First-principles data

When the removal of one surface atom as Ag(g) on initially unpassivated silver (111) surface with nitrogen adsorbed to an areal density of 13.9 atoms/nm² (simulation cell with a 0.86 nm² cross-section parallel to the surface) is calculated with r²SCAN+rVV10 (remark: not checked against measurements; a rebuilt layer, which a real surface needn't reach; an upper bound; the slab may be too thin), the removal energy (at the easiest site found, with any ligands taken from the surface) is 3.89 eV.
When the removal of one surface atom as Au(g) on initially unpassivated gold (100) surface with hydrogen adsorbed to an areal density of 11.9 atoms/nm² (simulation cell with a 1.34 nm² cross-section parallel to the surface) is calculated with rev-vdW-DF2//r²SCAN+rVV10 (remark: not checked against measurements; an upper bound), the removal energy (at the easiest site found, with any ligands taken from the surface) is 4.00 eV.
When the removal of one surface atom as PH3(g) on initially bare InP(110), after adsorbing 10.9 H per nm² (1.47 nm² cell) is calculated with HSE06//r²SCAN+rVV10 (remark: not checked against measurements; a rebuilt layer, which a real surface needn't reach; an upper bound), the removal energy (at the easiest site found, with any ligands taken from the surface) is 0.50 eV.
We ran r²SCAN+rVV10 on the removal of one surface atom as AlF3(g) on rearranged form of fluorinated α-Al2O3(1-102), with terminal F and bridging F, after adsorbing 6.6 HF per nm² (simulation cell with a 1.22 nm² cross-section parallel to the surface) (remark: not checked against measurements; a rebuilt layer, which a real surface needn't reach; an upper bound) and found that its removal energy (at the easiest site found, with any ligands taken from the surface) is 3.10 eV.
When the removal of one surface atom as NO(g) on initially bare NbN(100), after replacing 10.3 N per nm² by O (0.78 nm² cell) is calculated with r²SCAN+rVV10 (remark: not checked against measurements; a rebuilt layer, which a real surface needn't reach; an upper bound; r2SCAN+rVV10's magnetism here may be an artefact), the removal energy (at the easiest site found, with any ligands taken from the surface) is 9.86 eV.
When the removal of one surface atom as Ir(g) on initially bare Ir(100), after adsorbing 3.4 O per nm² (1.18 nm² cell) is calculated with RPBE//r²SCAN+rVV10 (remark: not checked against measurements; an upper bound), the removal energy (at the easiest site found, with any ligands taken from the surface) is 7.25 eV.
When the removal of one surface atom as WO2Br2(g) on initially bare m-WO₃(001) after adsorption of 5.5 HBr/nm² (simulation cell with a 1.08 nm² cross-section parallel to the surface) is calculated with rev-vdW-DF2//r²SCAN+rVV10 (remark: not checked against measurements; an upper bound), the removal energy (at the easiest site found, with any ligands taken from the surface) is 3.97 eV.
When the removal of one surface atom as SiF(g) on Si(100)(2×1)-Br (one Br atop each dimer atom) with 0.8 F per nm² substituted for Br (simulation cell with a 1.18 nm² cross-section parallel to the surface) is calculated with HSE06//r²SCAN+rVV10 (remark: not checked against measurements; an upper bound), the removal energy (at the easiest site found, with any ligands taken from the surface) is 6.01 eV.
We ran RPBE//r²SCAN+rVV10 on the removal of one surface atom as H2O(g) on surface obtained by adsorbing 7.0 HCl per nm² on the bare (001) face of anatase TiO₂ (simulation cell with a 1.28 nm² cross-section parallel to the surface) (remark: not checked against measurements; a rebuilt layer, which a real surface needn't reach; an upper bound; the starting surface has a lower form) and found that its removal energy (at the easiest site found, with any ligands taken from the surface) is 0.69 eV.
We ran RPBE//r²SCAN+rVV10 on the removal of one surface atom as RuCl4(g) on clean RuAl(110) surface after uptake of 12.0 Cl atoms/nm² (simulation cell with a 1.00 nm² cross-section parallel to the surface) (remark: not checked against measurements; a rebuilt layer, which a real surface needn't reach; an upper bound; r2SCAN+rVV10's magnetism here may be an artefact) and found that its removal energy (at the easiest site found, with any ligands taken from the surface) is 3.89 eV.
We ran RPBE//r²SCAN+rVV10 on the removal of one surface atom as ZrBr4(g) on rearranged form of bare monoclinic ZrO2(001), after adsorbing 8.4 HBr per nm² (1.07 nm² cell) (remark: not checked against measurements; a rebuilt layer, which a real surface needn't reach; an upper bound) and found that its removal energy (at the easiest site found, with any ligands taken from the surface) is 0.11 eV.
We ran rev-vdW-DF2//r²SCAN+rVV10 on the removal of one surface atom as CuBr(g) on pristine Cu₂O(111) after adsorption of 0.8 HBr/nm² (simulation cell with a 1.24 nm² cross-section parallel to the surface) (remark: not checked against measurements; a rebuilt layer, which a real surface needn't reach; an upper bound; its electronic state is in doubt) and found that its removal energy (at the easiest site found, with any ligands taken from the surface) is 3.14 eV.
When the removal of one surface atom as Si(g) on initially bare Si0.5Ge0.5(100), with buckled dimers (p(2×2)), after adsorbing 3.3 O per nm² (1.23 nm² cell) is calculated with HSE06//r²SCAN+rVV10 (remark: not checked against measurements; a rebuilt layer, which a real surface needn't reach; an upper bound; one random arrangement of the alloy), the removal energy (at the easiest site found, with any ligands taken from the surface) is 6.71 eV.
When the removal of one surface atom as SiO(g) on 4H-SiC(0001̄) with one H per top C atom, after an uptake of 1.0 O nm⁻² (simulation cell with a 0.98 nm² cross-section parallel to the surface) is calculated with rev-vdW-DF2//r²SCAN+rVV10 (remark: not checked against measurements; a rebuilt layer, which a real surface needn't reach; an upper bound; on the hexagonally stacked one of this polytype's two terraces), the removal energy (at the easiest site found, with any ligands taken from the surface) is 7.94 eV.
We ran rev-vdW-DF2//r²SCAN+rVV10 on the removal of one surface atom as GeCl(g) on Ge(110), with one H on each top Ge atom, after replacing 6.6 H per nm² by Cl (1.36 nm² cell) (remark: not checked against measurements; an upper bound) and found that its removal energy (at the easiest site found, with any ligands taken from the surface) is 3.31 eV.
We ran HSE06//r²SCAN+rVV10 on the removal of one surface atom as H2O(g) on HF/fluorinated Y₂O₃(111) (bixbyite, 2.1 HF per nm² adsorbed on a surface with 3.1 bridging F per nm²) (simulation cell with a 1.94 nm² cross-section parallel to the surface) (remark: not checked against measurements; an upper bound) and found that its removal energy (at the easiest site found, with any ligands taken from the surface) is 1.40 eV.
We ran RPBE//r²SCAN+rVV10 on the removal of one surface atom as LaBr3(g) on rearranged form of hydroxylated hexagonal La2O3(0001), with OH, after replacing 10.0 OH per nm² by Br (1.20 nm² cell) (remark: not checked against measurements; a rebuilt layer, which a real surface needn't reach; an upper bound) and found that its removal energy (at the easiest site found, with any ligands taken from the surface) is 3.74 eV.
We ran RPBE//r²SCAN+rVV10 on the removal of one surface atom as SiF4(g) on F- and NH-bearing amorphous Si₃N₄, restructured, with 3.4 HF/nm² adsorbed (simulation cell with a 1.16 nm² cross-section parallel to the surface) (remark: not checked against measurements; a rebuilt layer, which a real surface needn't reach; an upper bound; one patch of a glass that a learned potential made) and found that its removal energy (at the easiest site found, with any ligands taken from the surface) is 2.44 eV.
When the removal of one surface atom as GeBr4(g) on initially bare rutile GeO₂(110) surface at HBr coverage of 8.4 nm⁻² (simulation cell with a 1.07 nm² cross-section parallel to the surface) is calculated with r²SCAN+rVV10 (remark: not checked against measurements; a rebuilt layer, which a real surface needn't reach; an upper bound; sensitive to the slab's thickness), the removal energy (at the easiest site found, with any ligands taken from the surface) is 1.37 eV.
We ran rev-vdW-DF2//r²SCAN+rVV10 on the removal of one surface atom as PdCl2(g) on initially unpassivated palladium (100) surface with chlorine adsorbed to an areal density of 6.6 atoms/nm² (simulation cell with a 1.21 nm² cross-section parallel to the surface) (remark: not checked against measurements; an upper bound; its electronic state is in doubt; r2SCAN+rVV10's magnetism here may be an artefact) and found that its removal energy (at the easiest site found, with any ligands taken from the surface) is 3.94 eV.
When the removal of one surface atom as WBr5(g) on initially unpassivated tungsten (110) surface with bromine adsorbed to an areal density of 10.6 atoms/nm² (simulation cell with a 0.85 nm² cross-section parallel to the surface) is calculated with RPBE//r²SCAN+rVV10 (remark: not checked against measurements; an upper bound), the removal energy (at the easiest site found, with any ligands taken from the surface) is 1.63 eV.
When the removal of one surface atom as ZrCl(g) on ZrN(100), starting from the clean surface, with 4.8 N per nm² each exchanged for 3 Cl (simulation cell with a 0.84 nm² cross-section parallel to the surface) is calculated with r²SCAN+rVV10 (remark: not checked against measurements; a rebuilt layer, which a real surface needn't reach; an upper bound), the removal energy (at the easiest site found, with any ligands taken from the surface) is 6.31 eV.
When the removal of one surface atom as GaBr3(g) on initially bare GaAs(110), after adsorbing 3.0 Br per nm² (1.35 nm² cell) is calculated with RPBE//r²SCAN+rVV10 (remark: not checked against measurements; a rebuilt layer, which a real surface needn't reach; an upper bound), the removal energy (at the easiest site found, with any ligands taken from the surface) is 2.61 eV.